Computed values

We ran r2SCAN meta-GGA on monoclinic Mg<sub>2</sub>B<sub>2</sub>O<sub>5</sub> and found that its modulus of elasticity in shear is 67 GPa and its Young's modulus (Y) is 172 GPa. Measurements on Mg2B2O5 (phase not stated) find a Young's modulus of 264.6 GPa (single crystal, whisker, along whisker axis).

We ran r2SCAN meta-GGA on La<sub>3</sub>O<sub>4</sub>I (P4/mmm) and found that its modulus of elasticity in shear is 28.4 GPa and its Young's modulus (Y) is 73.1 GPa.

When Sr<sub>4</sub>SbTe<sub>2</sub>Br (I4/mmm) is calculated with r2SCAN+rVV10, the modulus of elasticity in shear is 21 GPa and the Young's modulus (Y) is 52 GPa.

When the Ca-Mg-Pt compound CaMgPt<sub>6</sub> (Fm-3m) is calculated with r2SCAN meta-GGA, the modulus of elasticity in shear is 71 GPa and the Young's modulus (Y) is 189 GPa.

When Hg<sub>3</sub>ZnS<sub>4</sub> (mercury zinc sulfide) (P-43m) is calculated with r2SCAN+rVV10, the modulus of elasticity in shear is 17 GPa and the Young's modulus (Y) is 46 GPa.

We ran r2SCAN meta-GGA on KBa<sub>3</sub>Sr<sub>2</sub>Mn<sub>6</sub>O<sub>18</sub> (P6<sub>3</sub>/mcm) and found that its modulus of elasticity in shear is 76 GPa and its Young's modulus (Y) is 190 GPa.

When the Sr-Th-Fe-Ir compound Sr<sub>2</sub>Th<sub>2</sub>FeIr<sub>5</sub> (C2/m) is calculated with r2SCAN meta-GGA, the modulus of elasticity in shear is 29 GPa and the Young's modulus (Y) is 81 GPa.

When Ni3(Se2O7)(SeO4)2 (C2/c) is calculated with r2SCAN+U+rVV10, the modulus of elasticity in shear is 32 GPa and the Young's modulus (Y) is 81 GPa.

When Rb<sub>2</sub>BeSiTe<sub>2</sub>Se<sub>2</sub> (C2/c) is calculated with GGA-PBEsol, the modulus of elasticity in shear is 7 GPa and the Young's modulus (Y) is 17 GPa.

We ran r2SCAN meta-GGA on RbSc<sub>15</sub>O<sub>4</sub> (rubidium scandium oxide) (P6<sub>3</sub>/mmc) and found that its modulus of elasticity in shear is 49 GPa and its Young's modulus (Y) is 119 GPa.

We ran r2SCAN meta-GGA on the Co-Ni-Pt compound Co<sub>3</sub>Ni<sub>2</sub>Pt (P-1) and found that its modulus of elasticity in shear is 80 GPa and its Young's modulus (Y) is 215 GPa.

We ran r2SCAN+rVV10 on Cs2MnAl(CN)6 (Fm-3m) and found that its modulus of elasticity in shear is 27 GPa and its Young's modulus (Y) is 72 GPa.